According to rev-vdW-DF2, CH2OH adsorbed on Ir(111) precovered with 3.1 acac per nm² (1.61 nm² cell, acac: acetylacetonate) (remark: the layer has a lower arrangement that the search missed; the search may have missed a lower arrangement of the layer) has a shortest bond from adsorbate C to surface Ir of 2.08 Å, a shortest bond from adsorbate O to surface Ir of 2.24 Å, a C-H bond length within the adsorbate of 1.09 Å, a C-O bond length within the adsorbate of 1.48 Å and a O-H bond length within the adsorbate of 0.99 Å.